{"compound": "Nb3Mo3RuCu", "space_group": "Pmm2", "method": "PBEsol", "θD from the mean sound velocity [K]": 409.8}
{"compound": "Sr3CaN2F2", "space_group": "R-3m", "method": "PBEsol", "θD from the mean sound velocity [K]": 388.4}
{"compound": "KNbSe3", "space_group": "R-3", "method": "PBEsol", "θD from the mean sound velocity [K]": 166.4}
{"compound": "AgSbF₆", "space_group": "#148", "method": "r2SCAN", "remark": "doubtful: it relaxed to a cell whose proportions differ from the given one's by over 8%", "θD from the mean sound velocity [K]": 142.2}
{"compound": "Ca2OS", "space_group": "R-3m", "method": "optB88-vdW", "θD from the mean sound velocity [K]": 524.3}
{"compound": "ordered Sb₂S₂.₅Te₀.₅", "space_group": "#12", "method": "PBEsol", "θD from the mean sound velocity [K]": 164.9}
{"compound": "intermetallic MgTaNi₂", "space_group": "#123", "method": "PBEsol", "θD from the mean sound velocity [K]": 329.4}
{"compound": "Rb2K2CdSb2", "space_group": "R-3m", "method": "PBEsol", "θD from the mean sound velocity [K]": 127.9}